gaseous Co(SiH3)(CO)3⁺, doublet, rearranged, cation of: tricarbonyl(silyl)cobalt
functional: ωB97X-D3(BJ)
energy of zero-point vibrations: 1.373 eV

gaseous AsMe2(NEt2)⁺, doublet, cation of: (diethylamino)dimethylarsine
functional: ωB97X-D3(BJ)
energy of zero-point vibrations: 5.861 eV

gaseous AsH(OiPr)2, name: diisopropoxyarsine
functional: ωB97X-D3(BJ)
energy of zero-point vibrations: 5.636 eV

gaseous Te(OiPr)2⁺, doublet, cation of: diisopropoxotellurium
functional: ωB97X-D3(BJ)
energy of zero-point vibrations: 5.375 eV

gaseous InCl2(iPr-amd), name: dichloro(N,N'-diisopropylacetamidinato)indium
functional: ωB97X-D3(BJ)
energy of zero-point vibrations: 6.757 eV

gaseous PdH(hfac)⁻, doublet, anion of: (hexafluoroacetylacetonato)hydridopalladium
functional: ωB97X-D3(BJ)
energy of zero-point vibrations: 1.971 eV

gaseous Ti(C5Me5)H3, name: trihydrido(pentamethylcyclopentadienyl)titanium
functional: ωB97X-D3(BJ)
energy of zero-point vibrations: 6.615 eV